Simulation summary

r²SCAN with half a core hole predicts that an O atom (neighbours Ga at 1.83 Å (which has 4 O), Zn at 1.95 Å (5 O), Zn at 1.98 Å (4 O)) in amorphous InGaZnO4 (sample from quench run 8, no defects, structurally rearranged to lower energy, line broadening of 1 eV, absolute energy scale set by the measured peak of ZnO) (remark: not checked against measurements; a learned potential made the glass) has an O K-edge XAS peak cross-section (1st of 4 peaks) of 1.13 Mb, a cross section at the 2nd of 4 maxima in the O K-edge NEXAFS of 0.72 Mb, an oxygen K-edge X-ray absorption cross section at peak 3 of 4 of 0.61 Mb and an absolute height of the 4th of 4 oxygen K-edge XAS peaks of 0.41 Mb.